First-principles data

formula & case & functional & remark & ΔE$_{ads}$ prior to reaction (< 0 when bound) [eV] & ΣE(isolated products) − ΣE(isolated reactants) [eV] & adsorbed product complex energy with respect to the isolated reactants [eV] & E$_{des}$ of the gaseous product [eV] \\
\hline
hydroxylated (101) face of α-cristobalite (SiO$_2$) bearing 4.9 Q³ silanols per nm² & etch step (*CH2)SiF(CH3)2 + HCl(g) → *CH3 + SiClF(CH3)2(g) (HCl breaking the last Si-C back bond), computational cell spanning 1.63 nm² in the surface plane & r²SCAN+rVV10 & not checked against measurements & -0.40 & -0.66 & -1.09 & 0.42 \\